CaAgSb (P63mc); SevenNet-0+D3(BJ) (machine-learned potential); enthalpy of formation: -0.74 eV atom⁻¹
RbYS2 (R3m); rSCAN (remark: doubtful: it includes the strain energy of another functional's geometry); enthalpy of formation: -2.14 eV atom⁻¹